Calculated properties

crystal  case  functional  remark  initial-state contribution to the Zn 1s binding energy shift from the average over Zn atoms in the defect-free film [eV]  initial-state Zn 1s core-level binding energy shift relative to the same atom in the defect-free structure [eV]
reduced-density amorphous InGaZnO4 (ρ = 5.24 g cm⁻³)  Zn atom (bonded to 5 O; 3.21 Å from the defect) at an O vacancy holding one H (charge -1; as H on metal; the missing O was bonded to 1 Ga and 2 Zn; nearest metals Zn at 1.3 Å, Zn at 1.6 Å, Ga at 1.7 Å, In at 3.1 Å and Zn at 3.5 Å)  r²SCAN  not checked against measurements; a learned potential made the glass; metals trap two of the electrons, and in HSE06 such forms are almost never as stable as charge +1; without the cell's charged background, about 0.2 eV higher per unit of positive charge; with the core hole its sign may differ  -0.37  0.06
amorphous In-Ga-Zn oxide (In:Ga:Zn = 5:1:6)  Zn atom (neighbours O at 1.94, 1.95, 1.97 and 2.00 Å; nearest metal Zn at 2.85 Å; 3.74 Å from the defect) at interstitial H (charge +1; as a hydroxyl; nearest metals Zn at 2.5 Å, Zn at 2.6 Å, In at 2.7 Å, In at 3.0 Å and Zn at 3.3 Å)  r²SCAN  not checked against measurements; a learned potential made the glass; without the cell's charged background, about 0.2 eV higher per unit of positive charge; with the core hole its sign may differ  -0.45  -0.59
non-crystalline In–Ga–Zn oxide with [In]:[Ga]:[Zn] = 4:2:3  Zn atom (bonded to 4 O; 2.90 Å from the defect) at interstitial H (charge +1; as a hydroxyl; nearest metals In at 2.6 Å, In at 2.7 Å, Zn at 2.9 Å, In at 3.2 Å and In at 3.3 Å)  r²SCAN  not checked against measurements; a learned potential made the glass; without the cell's charged background, about 0.2 eV higher per unit of positive charge; with the core hole its sign may differ  0.14  0.54
non-crystalline In–Ga–Zn oxide with [In]:[Ga]:[Zn] = 2:1:1  Zn atom (bonded to 4 O; 3.89 Å from the defect) at an O vacancy (charge +2; the missing O was bonded to 3 In and 1 Zn; nearest metals In at 2.1 Å, In at 2.4 Å, Zn at 2.5 Å, In at 2.8 Å and Zn at 3.1 Å)  r²SCAN  not checked against measurements; a learned potential made the glass; includes a lasting rearrangement of the glass; without the cell's charged background, about 0.2 eV higher per unit of positive charge; with the core hole its sign may differ  -0.19  0.11